First-principles data

[r2SCAN+D3(BJ)] ScVSi (space group P4/nmm): density of states within about 0.4 eV of the Fermi level = 0.619 states/eV per atom, spin polarisation near the Fermi level = 8.23 %, largest spin moment on one atom = 0.222 μB
[LAK] La3ScO (space group Pm-3m): density of states within about 0.4 eV of the Fermi level = 0.914 states/eV per atom
[HISS] Y10ZnIn (space group I4/mmm): density of states within about 0.4 eV of the Fermi level = 1.117 states/eV per atom
[HSEsol] Co4In3Ge (space group Pmmm): density of states within about 0.4 eV of the Fermi level = 0.248 states/eV per atom, spin polarisation near the Fermi level = -25.52 %, largest spin moment on one atom = 1.558 μB
[DFT-r2SCAN] Ca3LaFe4C4 (space group I4mm), -1.5% (100) biaxial strain: density of states within about 0.4 eV of the Fermi level = 0.735 states/eV per atom, energy relative to the unstrained cell = 4.435 meV/atom, mean in-plane stress, positive in tension = -2.857 GPa
[HISS] L12 Pd3Cu: density of states within about 0.4 eV of the Fermi level = 0.587 states/eV per atom
[DFT (LDA)] B2 ScRu (space group Pm-3m): density of states within about 0.4 eV of the Fermi level = 0.858 states/eV per atom
[DFT-PBEsol] C4VMo7 (space group P3m1): density of states within about 0.4 eV of the Fermi level = 0.476 states/eV per atom, shear modulus (Hill average) = 153.3 GPa, Young's modulus (Hill average) = 389.7 GPa, highest zone-centre vibration of the computed cell = 697.5 cm⁻¹, energy of mixing from CV2 and CMo2 in the P-3m1 structure = -15.57 meV/atom, Poisson's ratio (Hill average) = 0.271